Simulation summary

Sc2TiS4 [C2/m]; r2SCAN; formation energy from the elements -1.99 eV atom⁻¹
Sn2SeS3 [R-3m]; r2SCAN+rVV10; formation energy from the elements -0.49 eV atom⁻¹
Cs3NaBe2F8 [P-3m1]; r2SCAN; formation energy from the elements -3.29 eV atom⁻¹
Y4AlAt5 [C2/m]; r2SCAN+rVV10; formation energy from the elements -1.00 eV atom⁻¹